[rev-vdW-DF2//r²SCAN+rVV10] H-terminated Si(001)-(2×1) under +3.0% biaxial strain, neutral P atom on Si's site, 2.51 nm² surface cell (remark: r2SCAN+rVV10 missed its lab check): segregation energy from the ninth to the top atomic layer, negative if favourable = 0.03 eV, E_seg, 9th → 2nd layer (negative if favorable) = -0.09 eV, E_seg, 9th → 3rd layer, between dimer rows (negative if favorable) = 0.23 eV, E_seg, 9th → 3rd layer, under a dimer row (negative if favorable) = -0.23 eV, fourth-layer segregation energy between the dimer rows, referenced to the ninth layer, negative if favourable = 0.12 eV, E_seg, 9th → 4th layer, under a dimer row (negative if favorable) = -0.15 eV
[rev-vdW-DF2//r²SCAN+rVV10] H/Si(001)-(2×1), neutral C atom on Si's site, 2.36 nm² surface cell (remark: r2SCAN+rVV10 missed its lab check): segregation energy from the ninth to the top atomic layer, negative if favourable = -0.85 eV, E_seg, 9th → 2nd layer (negative if favorable) = -0.46 eV, E_seg, 9th → 3rd layer, between dimer rows (negative if favorable) = 0.39 eV, E_seg, 9th → 3rd layer, under a dimer row (negative if favorable) = -0.56 eV, fourth-layer segregation energy between the dimer rows, referenced to the ninth layer, negative if favourable = 0.26 eV, E_seg, 9th → 4th layer, under a dimer row (negative if favorable) = -0.41 eV